rVV10 predicts that PNO2F6 (space group Cmmm, #65) has a heat of formation of -1.8 eV per atom.

DFT-HSE06 predicts that VWHfN3 (space group Imm2, #44) (remark: doubtful: a missing or small moment may come from starting with too little spin, or none) has a heat of formation of -0.9 eV per atom.

WC predicts that Cr3Nb (space group Immm, #71) has a heat of formation of 0.1 eV per atom.

PET-MAD-S 1.6+D3(BJ) (machine-learned potential) gives LaAsS2 (space group Cm) a heat of formation of -1.5 eV per atom.